Computed values

Calculations on a Zn atom (bonded to 3 O; to 4 O without the defect; 1.85 Å from the defect) at an O vacancy (charge 0; the missing O was bonded to 2 In and 2 Zn; nearest metals Zn at 1.6 Å, Zn at 1.8 Å, In at 1.9 Å, In at 2.8 Å and Zn at 2.9 Å) in amorphous In-Zn-O with In:Zn = 1:3 with HSE06 on r2SCAN geometries (remark: such values missed their lab check; a learned potential made the glass) yield a ⁶⁷Zn NQCC (C_Q) of -20.3 MHz.
Calculations on a Zn atom (bonded to 4 O at 1.91 to 2.13 Å) in InGaZnO4 (amorphous, low density, 4.75 g/cm³) (no defects, quench #2) with r²SCAN (remark: such values missed their lab check; a learned potential made the glass) yield a ⁶⁷Zn NQCC (C_Q) of 23.2 MHz and an asymmetry parameter of the nuclear quadrupole interaction of 0.85.